DFT results

## ScNiCu (space group Cmcm), (100) surface, 5.9 Å film
DFT (r2SCAN) results
D(E) averaged from about 0.2 eV below to about 0.2 eV above EF: 0.590 states/eV per atom

## CuNi₅ (101) surface (space group P4/mmm, #123), 4.8 Å thick layer
PBEsol+SOC results
D(E) averaged from about 0.2 eV below to about 0.2 eV above EF: 1.748 states/eV per atom
maximum local spin moment: 0.739 μ_B
maximum magnitude of the site-projected orbital moment: 0.101 μ_B

## VPd5 (space group Cmmm)
DFT (r2SCAN) results
D(E) averaged from about 0.2 eV below to about 0.2 eV above EF: 0.974 states/eV per atom
DOS spin polarization near EF: 48.99 %
maximum local spin moment: 1.642 μ_B

## SnTe₃ (100) surface (space group P4/nmm, #129), 4.4 Å thick layer
hybrid DFT (HSE06) results
remark: doubtful
D(E) averaged from about 0.2 eV below to about 0.2 eV above EF: 0.223 states/eV per atom